Computed values

- Ge2SiC (P3m1), neutral Ge vacancy (V_Ge) (next to 3 Ge and 1 Si), 32-atom simulation cell, with respect to the elemental phases: r²SCAN formation energy -0.41 eV
- LiCl (Immm), neutral Cl vacancy, under +1.6% of biaxial strain in the (110) plane, 32-atom cell, Cl-rich: GGA-PBEsol formation energy 4.63 eV
- ZnCd4MgSe6 (Pm), neutral Se vacancy (V_Se) (site 2 of 6), 24-atom simulation cell, with respect to the elemental phases: MACE-MPA-0+D3(BJ) (machine-learned potential) formation energy 2.57 eV
- AlInNSb (R3m), neutral In-on-Al antisite defect (In_Al), 28-atom simulation cell, with respect to the elemental phases: GGA-PBEsol formation energy 1.24 eV
- ordered InSb0.75As0.25 (P-43m), neutral In-on-As antisite defect (In_As), 32-atom simulation cell, with respect to the elemental phases: GGA-PBE (remark: doubtful: it includes the strain energy of another functional's geometry) formation energy 1.59 eV
- ordered W0.75Mo0.25N (P3m1), neutral interstitial B (B_i), 32-atom simulation cell, with respect to the elemental phases: GGA-PBE formation energy 0.61 eV
- Au2SrSe4 (I41/a), neutral interstitial H (H_i), 28-atom simulation cell, with respect to the elemental phases: DFT-LDA formation energy 0.46 eV
- AuCuSn2 (R3), neutral Cu vacancy (site 2 of 3), 24-atom cell, from the pure elements: GGA-PBE formation energy 0.34 eV
- Ni2PdPt (Pmmm), neutral interstitial H (H_i), 32-atom simulation cell, with respect to the elemental phases: GGA-PBE formation energy 0.07 eV
- B20 CoSi, neutral Si vacancy (V_Si), supercell of 32 atoms, under silicon-rich conditions: GGA-PBEsol formation energy 3.09 eV
- β-ZrSi (Cmcm), neutral Si interstitial, 24-atom cell, Si-rich: GGA-PBEsol formation energy 4.06 eV
- Zn2Hg2CdTe5 (Imm2), neutral Te vacancy (V_Te) (next to 4 Zn), 30-atom simulation cell, with respect to the elemental phases: DFT-LDA (remark: doubtful: it includes the strain energy of another functional's geometry) formation energy 3.34 eV
- WTaN2 (P3m1), neutral W-on-Ta antisite defect (W_Ta), -1.2% biaxial (0001) strain, 36-atom supercell, elemental reference states: SevenNet-0 (machine-learned potential) formation energy 1.70 eV
- Co2Zn11 (I-43m), neutral Zn vacancy (site 2 of 3), 26-atom cell, Zn-rich: MACE-MPA-0 (machine-learned potential) formation energy 0.45 eV
- Mo2WTaP4 (Amm2), neutral Mo vacancy (V_Mo) (site 1 of 2), 24-atom simulation cell, with respect to the elemental phases: r²SCAN formation energy 2.19 eV
- ordered WS0.25Se1.75 (P3m1), neutral Se vacancy (V_Se) (site 2 of 7), 36-atom simulation cell, with respect to the elemental phases: PBE+D3(BJ) formation energy 3.09 eV
- GeSi2 (P3m1), neutral Si vacancy (V_Si) (site 3 of 8), supercell of 48 atoms, under germanium-rich conditions: vdW-DF-C09 (remark: doubtful: it includes the strain energy of another functional's geometry) formation energy 2.49 eV
- Pb2SSe (P3m1), neutral Se-on-S antisite, 36-atom cell, from the pure elements: GGA-PBEsol formation energy -0.01 eV
- MgZn2As2P4 (P-42m), neutral Mg vacancy, 36-atom cell, from the pure elements: r²SCAN formation energy 1.74 eV
- Y3LaP4 (I4/mmm), neutral Y vacancy (V_Y) (site 2 of 2), 32-atom simulation cell, with respect to the elemental phases: GGA-PBE formation energy 7.07 eV
- ordered Ta0.75Nb0.25C (Pm-3m), neutral Nb vacancy (V_Nb), 32-atom simulation cell, with respect to the elemental phases: PET-OMat-S (machine-learned potential) formation energy 3.52 eV
- half-Heusler SnMnAu, neutral Sn vacancy (V_Sn), 24-atom simulation cell, with respect to the elemental phases: PET-OMat-S (machine-learned potential) formation energy 2.33 eV
- AlNbTi2C2 (P3m1), neutral Ti vacancy (V_Ti) (site 1 of 4), 48-atom simulation cell, with respect to the elemental phases: r²SCAN (remark: doubtful: it includes the strain energy of another functional's geometry) formation energy 5.34 eV
- NaSbSeTe (Pmn21), neutral Na vacancy, 32-atom cell, from the pure elements: PBEsol+D3 (remark: doubtful: it includes the strain energy of another functional's geometry) formation energy 3.14 eV